Simulation summary

Formula & Symmetry & Theory & Result \\
\hline
SrY₂H₈ (strontium yttrium hydride) & Immm & r2SCAN & mean Bader charge (Sr) 1.45 e; mean Bader charge (Y) 1.97 e; mean Bader charge (H) -0.67 e \\
ScHfGe (scandium hafnium germanide) & P4/nmm & r2SCAN & mean Bader charge (Sc) 1.53 e; mean Bader charge (Hf) 0.51 e; mean Bader charge (Ge) -2.04 e \\
Ca-Mg-Ga compound CaMgGa₃ & I-4m2 & r2SCAN & mean Bader charge (Ca) 1.39 e; mean Bader charge (Mg) 1.50 e; mean Bader charge (Ga) -0.96 e \\
LaNiOs & Imma & r2SCAN & mean Bader charge (La) 1.29 e; mean Bader charge (Ni) -0.38 e; mean Bader charge (Os) -0.90 e \\
Y-Ru compound Y₂Ru & I4/mcm & r2SCAN & mean Bader charge (Y) 1.19 e; mean Bader charge (Ru) -2.38 e \\
Ca₂Mg₂As₃ (calcium magnesium arsenide) & C2/m & r2SCAN & mean Bader charge (Ca) 1.44 e; mean Bader charge (Mg) 1.58 e; mean Bader charge (As) -2.02 e \\
Ag-Zn-Ga compound Ag₂Zn₉Ga & P4/mmm & r2SCAN & mean Bader charge (Ag) -0.36 e; mean Bader charge (Zn) 0.09 e; mean Bader charge (Ga) -0.14 e \\
Na₄O₆ & Cc & r2SCAN & mean Bader charge (Na) 0.89 e; mean Bader charge (O) -0.59 e \\